{"compound": "gas-phase ligand exchange Pt(MeCp)(CH3)3 + SiH2Cl2 → Pt(MeCp)(CH3)2Cl + SiH2ClCH3", "method": "ωB97M-V//ωB97X-D3(BJ)", "transmission coefficient κ (Eckart tunneling, highest TS, 100 °C)": 1, "transmission coefficient κ (Eckart tunneling, highest TS, 200 °C)": 1, "transmission coefficient κ (Eckart tunneling, highest TS, 300 °C)": 1, "transmission coefficient κ (Eckart tunneling, highest TS, 400 °C)": 1}
{"compound": "reaction Ti(N(CH3)2)2Cl* → Ti(N(CH3)2)Cl* + N(CH3)2* on Al-terminated Al3Ti(110)", "method": "harmonic transition-state theory on rev-vdW-DF2", "remark": "this method missed its lab check on barriers", "lg(k_fwd/s⁻¹) at 200 °C": 3.9, "lg(k_fwd/s⁻¹) at 300 °C": 5.5, "lg(k_fwd/s⁻¹) at 400 °C": 6.6}